DFT results

compound	space group	functional	formation energy per atom [eV per atom]
Mn₃Fe	P6₃/mmc	DFT-PBE	0.1
YCr₃(BO₃)₃	R32	DFT-PBE	-2.2